gas-phase dissociative ionization e⁻ + Si(nPr)(OMe) → Si(nPr)⁺ + OCH3 + 2 e⁻; PBE0-D3(BJ)//ωB97X-D3(BJ) (remark: not checked against measurements); thermodynamic threshold energy at 0 K: 11.08 eV
dissociative electron attachment to gas-phase SO2Cl yielding O⁻ and SOCl; CCSD(T)//ωB97X-D3(BJ) (remark: not checked against measurements); thermodynamic threshold energy at 0 K: 2.20 eV
gas-phase dissociative ionization e⁻ + AlH(SiMe3) → AlH⁺ + SiMe3 + 2 e⁻; PBE0-D3(BJ)//ωB97X-D3(BJ) (remark: not checked against measurements); thermodynamic threshold energy at 0 K: 9.77 eV
dissociative electron attachment to gas-phase SOCl2 yielding Cl⁻ and SOCl; CCSD(T)//ωB97X-D3(BJ) (remark: not checked against measurements); thermodynamic threshold energy at 0 K: -1.39 eV
gas-phase DEA reaction RhOI2 + e⁻ → RhOI⁻ + I; CCSD(T)//ωB97X-D3(BJ) (remark: not checked against measurements; some of this molecule's thresholds have a large triples correction); thermodynamic threshold energy at 0 K: -0.90 eV
the gas-phase dissociative electron attachment e⁻ + IrCp(NH3) → IrCp⁻ + NH3; ωB97M-V//ωB97X-D3(BJ) (remark: not checked against measurements); thermodynamic threshold energy at 0 K: 0.50 eV
the gas-phase dissociative electron attachment e⁻ + GaHMeCl → GaMeCl⁻ + H; CCSD(T)//ωB97X-D3(BJ) (remark: not checked against measurements); thermodynamic threshold energy at 0 K: 1.43 eV
gas-phase dissociative ionization e⁻ + CuH(vtms) → Cu(vtms)⁺ (rearranged) + H + 2 e⁻, vtms: vinyltrimethylsilane; PBE0-D3(BJ)//ωB97X-D3(BJ) (remark: not checked against measurements); thermodynamic threshold energy at 0 K: 8.81 eV
gas-phase dissociative electron attachment e⁻ + SnCl2(NCMe) → SnCl(NCMe) + Cl⁻, NCMe: acetonitrile; ωB97M-V//ωB97X-D3(BJ) (remark: not checked against measurements); thermodynamic threshold energy at 0 K: 0.50 eV
the gas-phase dissociative electron attachment e⁻ + SnFBr → SnBr + F⁻; CCSD(T)//ωB97X-D3(BJ) (remark: not checked against measurements); thermodynamic threshold energy at 0 K: 1.72 eV
dipolar dissociation (DD) channel e⁻ + HfCl3I → Cl⁻ + [HfCl2I]⁺ + e⁻ (gas phase); B2GP-PLYP-D3(BJ)//ωB97X-D3(BJ) (remark: not checked against measurements); thermodynamic threshold energy at 0 K: 9.29 eV
gas-phase ion-pair formation e⁻ + InMe2(hfac) → InMe(hfac)⁺ + CH3⁻ + e⁻, hfac: hexafluoroacetylacetonato; ωB97M-V//ωB97X-D3(BJ) (remark: not checked against measurements); thermodynamic threshold energy at 0 K: 9.46 eV
the gas-phase dissociative electron attachment e⁻ + AlMe3(CO) → AlMe2(CO) + CH3⁻; CCSD(T)//ωB97X-D3(BJ) (remark: not checked against measurements); thermodynamic threshold energy at 0 K: 3.10 eV
gas-phase ion-pair formation e⁻ + BCl3(NHMe2) → BCl3⁻ + HNMe2⁺ + e⁻; r2SCAN-D4//ωB97X-D3(BJ) (remark: not checked against measurements); thermodynamic threshold energy at 0 K: 8.58 eV
gas-phase electron-impact dissociative ionization MoH(CO) + e⁻ → CO⁺ + MoH + 2e⁻; ωB97M-V//ωB97X-D3(BJ) (remark: not checked against measurements); thermodynamic threshold energy at 0 K: 15.06 eV
gas-phase dissociative electron attachment e⁻ + SiF3(SMe) → SiF3⁻ + SMe; CCSD(T)//ωB97X-D3(BJ) (remark: not checked against measurements); thermodynamic threshold energy at 0 K: 1.64 eV
gas-phase DEA reaction RuF2(NH2) + e⁻ → RuF(NH2)⁻ + F; ωB97M-V//ωB97X-D3(BJ) (remark: not checked against measurements; a ground state's spin is unsure); thermodynamic threshold energy at 0 K: 2.37 eV
the gas-phase dissociative ionization e⁻ + YH(OMe)2 → Y(OMe)2⁺ + H + 2 e⁻; PBE0-D3(BJ)//ωB97X-D3(BJ) (remark: not checked against measurements); thermodynamic threshold energy at 0 K: 8.22 eV
dissociative ionization of gaseous SO(OH) to SO⁺ + OH + 2e⁻ by electron impact; r2SCAN-D4//ωB97X-D3(BJ) (remark: not checked against measurements); thermodynamic threshold energy at 0 K: 13.39 eV
dissociative ionization of gaseous PtCl by electron impact to form Pt⁺ + Cl + 2 e⁻; B2GP-PLYP-D3(BJ)//ωB97X-D3(BJ) (remark: not checked against measurements); thermodynamic threshold energy at 0 K: 12.17 eV
gas-phase dissociative attachment (e + Sn(OAc)2 → OAc⁻ + Sn(OAc)); B2GP-PLYP-D3(BJ)//ωB97X-D3(BJ) (remark: not checked against measurements); thermodynamic threshold energy at 0 K: 1.02 eV
gas-phase dissociative attachment (e + Mg(OAc)2 → OAc⁻ + Mg(OAc)); B2GP-PLYP-D3(BJ)//ωB97X-D3(BJ) (remark: not checked against measurements); thermodynamic threshold energy at 0 K: 2.37 eV
the gas-phase ion-pair formation e⁻ + COBr → CO⁺ + Br⁻ + e⁻; CCSD(T)//ωB97X-D3(BJ) (remark: not checked against measurements); thermodynamic threshold energy at 0 K: 10.57 eV
gas-phase dissociative ionization e⁻ + GaMe2(PH3) → GaMe2 + PH3⁺ + 2 e⁻; PBE0-D3(BJ)//ωB97X-D3(BJ) (remark: not checked against measurements); thermodynamic threshold energy at 0 K: 10.08 eV